Computed values

When the (10-1) surface of monoclinic magnesium tantalum nitride (Mg2TaN3) (C2/m) (Mg2TaN3-terminated, with Mg2TaN3 beneath, from the bulk band edges) is calculated with HSE06 hybrid DFT, the electron affinity is 2.8 eV.
When the (100) surface of Sr3SnS4 (I4/mmm) (ending in Sr3SnS4 over Sr3SnS4, from the bulk band edges) is calculated with HSE06 hybrid DFT, the electron affinity is 2.3 eV.
We ran r2SCAN meta-GGA on the (012) surface of BaAu2P4 (Fddd) (ending in Au over P, from the bulk band edges) and found that its electron affinity is 4.0 eV.
When the (100) surface of triclinic MgGe2O5 (P-1) (O-terminated, with Mg beneath, from the bulk band edges) is calculated with r2SCAN meta-GGA, the electron affinity is 4.5 eV.
When the (021) surface of triclinic BaRuO4F (P-1) (O-terminated, with O, O, O and BaRuF beneath, from the bulk band edges) is calculated with HSE06 hybrid DFT, the electron affinity is 5.9 eV.
We ran HSE06 hybrid DFT on the (10-11) surface of calcite (calcium carbonate) (terminated by a half-occupied layer of CaO2, with CO beneath, from the bulk band edges) and found that its electron affinity is 0.2 eV.
We ran r²SCAN+U on the (10-10) surface of 2H-barium manganite (P6_3/mmc) (Ba-terminated, with O beneath, from the bulk band edges) and found that its electron affinity is 1.7 eV.
When the (10-1) surface of monoclinic CuAuSeS3 (P2_1/m) (Se-terminated, with 2 S beneath, from the bulk band edges) is calculated with r2SCAN meta-GGA, the electron affinity is 5.1 eV.
When the (01-12) surface of rhombohedral SrB2S4 (R-3) (S-terminated, with SrB beneath, from the bulk band edges) is calculated with HSE06 hybrid DFT, the electron affinity is 3.2 eV.
When the (11-20) surface of trigonal barium dodecahydro-closo-dodecaborate (P31c) (terminated by a half-occupied layer of H, with a half-occupied layer of H, a half-occupied layer of H, B, BH, B, a half-occupied layer of H and B beneath, from the bulk band edges) is calculated with HSE06 hybrid DFT, the electron affinity is 1.5 eV.
When the (11-20) surface of La7Mo7O30 (R-3) (ending in O over O and La, from the bulk band edges) is calculated with r²SCAN+U, the electron affinity is 4.0 eV.
We ran r2SCAN meta-GGA on the (310) surface of cubic magnesium zinc oxide (Mg3ZnO4) (Pm-3m) (terminated by a half-occupied layer of Mg2O2, with MgZnO2 beneath, from the bulk band edges) and found that its electron affinity is 1.5 eV.